DFT results

crystal & system & theory & remark & shortest bond from adsorbate S to surface Sr [Å] & length of the shortest S-H···O H-bond, measured from the adsorbate H atom to the acceptor [Å] & largest S-H bond length change, adsorbed minus free molecule [Å] \\
\hline
H$_2$S adsorbed on hydroxylated tetragonal SrTiO$_3$(001), SrO-terminated, with 3.3 OH bridging two Sr and 3.3 lattice OH per nm² & molecularly adsorbed at 0.83 per nm² & r2SCAN+rVV10 & the real surface's reconstruction is left out; the surface is metastable, as it has a lower form; at best metastable, as a reacted form is lower in r2SCAN+rVV10 & 3.38 & 1.63 & 0.080 \\